DFT results

| Formula | System | Theory | Remark | Apparent activation energy relative to the gas-phase reactant [eV] |
|---|---|---|---|---|
| the reaction BHF2* → BHF* + F* on Ir(100) | - | RPBE//rev-vdW-DF2 | the path may rise further; only an estimate, as no saddle converged; a reactant or product has no intact minimum; further bonds break past the saddle | 0.10 |
| reaction MoHCp(CO)3* → MoCp(CO)3* + H* on Mo(110) precovered with 1.7 (Cp) per nm² | in-plane cell area 1.75 nm² | optB88-vdW//rev-vdW-DF2 | the same calculation in rev-vdW-DF2 missed its lab check on clean surfaces' barriers | -5.43 |
| CH3OH(ads) → CH2OH(ads) + H(ads) on Ru(10-15) at an O precoverage of 8.9 nm⁻² | in-plane cell area 1.35 nm² | optB88-vdW//rev-vdW-DF2 | the same calculation in rev-vdW-DF2 missed its lab check on clean surfaces' barriers; the layer rearranges into a higher form than its reference, and a lower one may exist; the search may have missed a lower arrangement of the layer; any barrier to entering the layer is left out | -0.18 |
| the reaction AlH3(N(CH3)3)* → AlH3* + N(CH3)3* on Rh(111) precovered with 9.9 F per nm² | 1.01 nm² cell | optB88-vdW//rev-vdW-DF2 | the same calculation in rev-vdW-DF2 missed its lab check on clean surfaces' barriers; any barrier to entering the layer is left out | -1.22 |